Calculated properties

Crystal & Space group & System & Functional & Remark & Result \\
\hline
SiH3SiHSiH3* on Si-terminated IrSi(011) (setting with b < a < c) & - & - & rev-vdW-DF2 & an adsorbate has partly split; some starts fell apart, so it may be short-lived & minimum adsorbate–surface Si–Ir distance 2.35 Å; d_min(Si_ads-Si_surf) 2.51 Å; minimum adsorbate–surface H–Si distance 1.72 Å; max. Si-H bond length (adsorbate) 1.64 Å; r_max(Si–Si), adsorbate-internal bonds 2.81 Å \\
amorphous InGaZnO4 cooled from the melt at 3 K/ps & - & Ga atom (bonded to 4 O; 3.82 Å from the defect) at an O vacancy (charge +2; the missing O was bonded to 3 In; nearest metals In at 2.3 Å, In at 2.6 Å, In at 2.7 Å, Ga at 2.8 Å and Ga at 3.1 Å) & r²SCAN & not checked against measurements; a learned potential made the glass; without the cell's charged background, about 0.2 eV higher per unit of positive charge; with the core hole its sign may differ & initial-state Ga 1s binding energy relative to the average for gallium in the defect-free film 0.22 eV; Ga 1s BE shift (initial state only, same atom, defective minus pristine) 0.06 eV \\
gaseous Rh(OMe)3 & - & name: trimethoxorhodium & PBE0-D3(BJ)//ωB97X-D3(BJ) & not checked against measurements & IE_v 8.33 eV; adiabatic IE 7.90 eV; vertical electron affinity EA_v 0.68 eV; adiabatic electron affinity EA_ad 1.80 eV; negative-ion vertical detachment energy 2.48 eV \\
rutile cell of 8 TiO2 formula units with 2 Ti replaced with Ga and 1 O atom removed & - & lowest arrangement found, (101) film clamped to the lattice of SnO2, space group P1, the ideal rutile cell's axes, single domain at 0 K and fixed strain & LDA & the same calculation in r2SCAN+rVV10 missed its lab check; for one orientation of the dopants; the cell is polar, so this may be a frozen ferroelectric's response; undoped rutile TiO2 comes out much too soft & lowest principal static dielectric constant 51.9; median eigenvalue of the static permittivity tensor εs 66.6; static relative permittivity εr (maximum principal value) 98.0 \\
SiC (silicon carbide) & F-43m & C primary knock-on atom (PKA), bonded to 4 Si, 184-atom cell at 0 K, kicked along [0.32 -0.48 1], 26° from pointing at a bonded neighbour, on a line that passes 0.8 Å from the Si atom 1.7 Å ahead, one trajectory after a recoil of 39.1 eV & r²SCAN & not checked against measurements & stored defect energy after relaxation 11.66 eV \\
m-Hf0.5Zr0.5O2 (001) slab in vacuum (P21/c, 6 cation layers) & - & Hf and Zr in alternate planes, with 1 H2O taken up on each face per 27 Å² cell & one-shot HSE06 on r2SCAN+rVV10 orbitals and geometries & not checked against measurements & E − E_ref (ref.: bulk monoclinic P21/c with isolated H2O at 0 K) 119.4 meV per cation; energy of the parent bulk crystal relative to the bulk monoclinic (P21/c) phase 0.1 meV per cation \\
TiSi2 (titanium disilicide) & Fddd & freestanding 1.85 nm (010) film, with a the shortest axis and c the longest, 27 atomic layers, both faces Si-terminated and cut 0.72 Å above the next Ti layer, 300 K, current along [100] & PBEsol on rescaled r2SCAN geometries & not checked against measurements & Sharvin conductance per unit width 13.3 G₀/nm; Sharvin conductance per unit cross section GSh/A 0.558 ×10¹⁵ S/m²; ratio of ballistic conductance per cross-sectional area to that of the bulk 0.830; (σ/τ)/(σ/τ)_bulk at equal constant τ 0.577 \\
lutetium platinum silicide (LuPt2Si2) & I4/mmm & - & TASK & not checked against measurements; the lattice has imaginary phonons at 295 K in one or more functionals & a-axis ρ₀λ figure of merit in the constant-mean-free-path approximation 12.7 ×10⁻¹⁶ Ω m²; ρλ along the c axis at constant λ 9.18 ×10⁻¹⁶ Ω m²; ρλ averaged over directions at constant λ 11.3 ×10⁻¹⁶ Ω m² \\
Si(100)-(2×1), with one H on each dimer atom & - & reaction AcOH → OAc* + H* (by O-H scission, opening one of the surface's Si-Si bonds; AcOH = acetic acid), 1.18 nm² cell, gas at 10 Pa & transition-state theory on r2SCAN+rVV10 & this method missed its lab check on sticking probabilities; with estimated vibrations & log10 of the net rate per site in s⁻¹ at 150 °C, ignoring competing reactions -13.6; log10 of the net rate per site in s⁻¹ at 250 °C, ignoring competing reactions -11.0; log10 of the net rate per site in s⁻¹ at 350 °C, ignoring competing reactions -9.2; log10 of the net rate per site in s⁻¹ at 450 °C, ignoring competing reactions -8.1 \\
oxo-transfer reaction MoOCl4 + CO → MoCl4 + CO2 in the gas phase & - & - & ωB97X-D3(BJ) & - & entropy change from separated reactants to the triplet-path TS at 298 K and 1 bar -112.7 J/(mol K); change in zero-point energy on going from the free reactants to the triplet transition state -0.6 kJ/mol \\
alpha-quartz silicon dioxide & P3221 & H_i–S_O center, charge +1, C1 symmetry, local vibrational mode: the highest of 2, mainly a stretch of S-H & RPBE at r2SCAN's lattice & rough, as the stretch pulls hard on its neighbours & harmonic wavenumber 2370 cm⁻¹ \\
a-HfO2 with a surface OH coverage of 6.7 per nm² & - & inhibitor layer of hexamethyldisilazane (bound by SiMe3(NHSiMe3) + H* → SiC3H9* + SiC3H11N), 1.19 nm² cell & rev-vdW-DF2//r2SCAN+rVV10 & r2SCAN+rVV10 missed its lab check on layers' densities and losses; one patch of a glass that a learned potential made; this layer may not form & saturation uptake per unit area, until sites run out or further molecules gain over 0.5 eV less than the first 2.5 molecules per nm² \\
SiH3 adsorbed on bare Mo(110) & - & coverage 0.89 per nm², intact & RPBE & at best metastable, as a reacted form is lower in r2SCAN+rVV10 & shortest Si-Mo bond length between adsorbate and surface 2.54 Å \\
gaseous FeO2 & - & name: iron dioxide & B2GP-PLYP-D3(BJ)//ωB97X-D3(BJ) & not checked against measurements; a ground state's spin is unsure & vertical electron affinity EA_v 2.43 eV; adiabatic electron affinity EA_ad 2.82 eV; negative-ion vertical detachment energy 3.37 eV \\
amorphous AlF3 & - & ligand transfer F* + Hhfac → hfac* + HF, which hands hfac to a top Al atom (originally bonded to 5 F), 1.39 nm² cell & transition-state theory on r2SCAN+rVV10 & this method missed its lab check on barriers; a higher saddle may lie on the way; a lower path may exist; one site of one small amorphous model; the barrier may be largely the molecule's release from another site; the products lie above the transition state & log10 of the rate coefficient in s⁻¹ for crossing the activation barrier from the adsorbed state, 150 °C -6.3; log10 of the rate coefficient in s⁻¹ for crossing the activation barrier from the adsorbed state, 250 °C -2.5; log10 of the rate coefficient in s⁻¹ for crossing the activation barrier from the adsorbed state, 350 °C 0.1 \\
gas-phase dissociative electron attachment e⁻ + Te(SiMe3)Cl → Te(SiMe3)⁻ + Cl & - & - & B2GP-PLYP-D3(BJ)//ωB97X-D3(BJ) & not checked against measurements & thermochemical onset at 0 K 0.42 eV \\
amorphous In2O3 & - & In atom (neighbours O at 2.09, 2.11, 2.18, 2.26 and 2.47 Å; H at 1.83 Å; nearest metal In at 3.09 Å; 1.83 Å from the defect) at an O vacancy holding two H (charge 0; as two H on metals; the missing O was bonded to 4 In; nearest metals In at 1.8 Å, In at 2.4 Å, In at 2.5 Å, In at 3.1 Å and In at 3.7 Å) & LAK on r2SCAN geometries & such values missed their lab check, which had only other elements; a learned potential made the glass & quadrupole coupling constant C_Q of ¹¹⁵In 268 MHz; quadrupole asymmetry parameter η 0.79 \\
MoSi2 (molybdenum disilicide) & I4/mmm & suspended 1.28 nm diameter [001]-oriented nanowire, 75 atoms per repeat, as Mo25Si50 & r²SCAN & magnetic here, unlike the bulk, perhaps spuriously; functionals differ widely on its moments; its moments gain little, and may vanish with more k-points & density of states at the Fermi level 0.149 states/(eV atom) \\
non-crystalline Ga2O3 & - & O atom (bonded to 3 Ga at 1.84 to 1.94 Å) (the higher in coupling of 2 such), defect-free, quenched sample 4 & r2SCAN with semicore states & such values missed their lab check; a learned potential made the glass & ¹⁷O NMR quadrupolar coupling parameter C_Q 5.72 MHz \\
amorphous Si2N2O with one added In atom & - & charge +1, mean over cells & r²SCAN & a learned potential made the glass & Bader atomic charge of In at the migration starting point 0.85 e; net spin moment at the start of migration 0 μ_B; first-neighbor distance of In at the starting point of the migration path 2.49 Å; strain energy of the glass in the initial state of migration 0.27 eV \\
product-side complex on the gas-phase ligand-exchange pathway from TaBr5 + AlI3 to TaBr4I + AlBrI2 & - & singlet & ωB97X-D3(BJ) & - & distance between the Ta and Br atoms whose bond is broken in the reaction 2.72 Å; MBO(Ta–Br) for the bond broken during the reaction 0.56; distance between the Al and I atoms whose bond is broken in the reaction 5.66 Å; MBO(Al–I) for the bond broken during the reaction 0.00; distance between the Ta and I atoms that become bonded in the reaction 2.59 Å; Ta–I Mayer BO (bond made in the reaction) 1.41 \\
amorphous In-Zn mixed oxide with a molar In-to-Zn ratio of 1:3 & - & Zn atom (bonded to 4 O; 3.23 Å from the defect) at an O vacancy (charge 0; the missing O was bonded to 2 In and 2 Zn; nearest metals In at 1.7 Å, Zn at 2.3 Å, In at 2.5 Å, Zn at 2.6 Å and Zn at 3.1 Å) & LAK on r2SCAN geometries & such values missed their lab check; a learned potential made the glass; it may ionize in a larger cell; includes a lasting rearrangement of the glass & nuclear quadrupole coupling constant C_Q of ⁶⁷Zn 23.5 MHz \\
pre-reactive complex for the silylation reaction CuCl + SiH2Cl2 → Cu(SiHCl2) + HCl in the gas phase & - & singlet & PBE0-D3(BJ)//ωB97X-D3(BJ) & not checked against measurements & enthalpy relative to the separated reactants at 298 K -87.7 kJ/mol \\
non-crystalline In–Ga–Zn oxide with [In]:[Ga]:[Zn] = 4:2:3 & - & O atom (bonded to 1 In and 2 Ga; to 2 In and 2 Ga without the defect; 3.33 Å from the defect) at an O vacancy (charge +2; the missing O was bonded to 2 In and 1 Ga; nearest metals In at 2.3 Å, In at 2.3 Å, Ga at 2.4 Å, Zn at 2.6 Å and Zn at 3.4 Å) & r²SCAN & such values missed their lab check; a learned potential made the glass & ¹⁷O NMR quadrupolar coupling parameter C_Q 6.01 MHz; quadrupole asymmetry parameter η 0.19 \\
Pd2Si (palladium silicide) & P-62m & F interstitial migration, in the fastest direction, along [001] & PBEsol + harmonic transition-state theory on rescaled r2SCAN geometries and vibrations & not checked against measurements & common logarithm of the diffusion constant in m² s⁻¹ at 100 °C -23.7; common logarithm of the diffusion constant in m² s⁻¹ at 400 °C -16.0; common logarithm of the diffusion constant in m² s⁻¹ at 800 °C -12.4; Arrhenius activation energy Ea of diffusion at 400 °C 1.29 eV; base-10 logarithm of the Arrhenius prefactor for diffusion in m²/s at 400 °C -6.3 \\
monoclinic ZrO2 & P21/c & vacancy of O, charge +1, spin 1/2, on the O site with 3 Zr at a mean 2.09 Å, about C1 symmetry, nucleus: Zr with 6 O at 2.05 to 2.17 Å, 4.15 Å from the atom with the most spin & r2SCAN on HSE06 geometries & not checked against measurements & quadrupolar coupling constant of ⁹¹Zr -62.9 MHz \\
amorphous In-Ga oxide (In:Ga = 1:1) & - & Ga atom (bonded to 5 O; 2.76 Å from the defect) at interstitial H (charge -1; as H on metal; nearest metals Ga at 1.6 Å, Ga at 2.0 Å, Ga at 2.8 Å, In at 3.2 Å and In at 3.2 Å) & HSE06 on r2SCAN geometries & such values missed their lab check; a learned potential made the glass; usually not the lowest form at this charge & quadrupole interaction constant C_Q of the ⁷¹Ga nucleus -13.6 MHz \\
CF2 on the hydroxylated (0001) face of alpha-phase Al2O3 bearing 15.3 bridging OH nm⁻² & - & coverage 0.73 per nm², intact & r2SCAN+rVV10 & - & shortest C-O bond length between adsorbate and surface 1.57 Å; shortest H···F hydrogen-bond distance (surface O-H donor) 2.20 Å; maximum change in C–F bond length upon adsorption 0.090 Å \\
polar orthorhombic ZrO2 (space group 29) with a cation-site Ge fraction of 6.25% & - & clamped to the polar phase's (001) plane at +2% biaxial strain, in its own lowest orientation, one quasi-random Zr30Ge2O64 cell & r2SCAN+rVV10 & not checked against measurements & shortest pseudocubic lattice parameter 4.986 Å; pseudocubic lattice parameter bpc, with apc ≤ bpc ≤ cpc 5.143 Å; longest pseudocubic lattice constant 5.402 Å \\
Si–Ge bond-breaking step in the wet etching of SiGe (modeled by the Si(GeH3)(OH)2-GeH3 cluster) by aqueous HF with acetic acid & - & 3 further explicit waters, etchant at 1 mol/L, its parts already together, associative path & ωB97M-V/SMD//B3LYP-D4 & this method missed its lab check & reactant complex (RC) electronic energy relative to infinitely separated reactants -48.2 kJ/mol; Eel(TS1) − Eel(separated reactants) for Si–F bond formation with H transfer -20.5 kJ/mol; electronic energy of the first intermediate (adduct) relative to the separated reactants -31.2 kJ/mol; relative electronic energy of TS2 (Si-Ge scission, separated reactants as zero) -13.8 kJ/mol; electronic energy of IM2 (bond cleaved, new group attached to the centre) with respect to the isolated reactants -28.0 kJ/mol; electronic energy of TS3 (2 H transfers) relative to the separated reactants -11.0 kJ/mol \\
the reaction Ru(dmpd)2(g) + 3/2 (CH3)3CNH2(g) → Ru(s) + 37/4 C2H4(g) + 3/2 HCN(g) & - & dmpd: 2,4-dimethylpentadienyl & r2SCAN+rVV10//rev-vdW-DF2 & this method missed its lab check, putting depositions too far uphill & ZPE-uncorrected reaction energy (electronic energies only) 9.56 eV; ΔrG at 200 °C, pi = 1 bar for every gas 2.15 eV; ΔrG at 300 °C, pi = 1 bar for every gas 0.78 eV; ΔrG at 400 °C, pi = 1 bar for every gas -0.58 eV \\
wurtzite AlN doped with 8.33% Er on the cation sites & - & stress-free, one quasi-random Al44Er4N48 cell, lowest unconstrained path found for polarization reversal in 48 formula units & PBEsol & not checked against measurements & switching barrier Eb 73.3 meV per formula unit \\